Simulation summary

LaScCu2O4 (P-3m1) by GGA-PBEsol => B0 120 GPa
orthorhombic I4K3Rb (Cmmm, no. 65), with the lattice vectors of RbTl3I4 by GGA-PBEsol => B0 15 GPa
monoclinic Au4Pd3Ti2 (C2/m, no. 12) by PET-MAD-S 1.6 (machine-learned potential) => B0 150 GPa
trigonal As2Ga3P (P-3m1, no. 164) by GGA-PBEsol => B0 87 GPa
hexagonal Al2MgN (P6_3/mmc, no. 194) by SevenNet-0 (machine-learned potential) (remark: doubtful: it relaxed to a cell whose proportions differ from the given one's by over 8%) => B0 83 GPa
NbGe (Immm) by r²SCAN => B0 156 GPa
trigonal Mo2Nb4Ta3 (P-3m1, no. 164), with the lattice vectors of Nb4W3Mo2 by r²SCAN => B0 236 GPa
tetragonal BaCo2Sn2 (I4/mmm, no. 139) by PET-OMat-S (machine-learned potential) => B0 53 GPa